| crystal | space group | case | theory | calculated E_gap [eV] |
|---|---|---|---|---|
| Ga₃PAs₂ | Imm2, #44 | - | PBE0@PBE | 2.0 |
| La₃Ti₂RuO₉ | P4/mmm, #123 | at p = 16 GPa | PBEsol | 0.0 |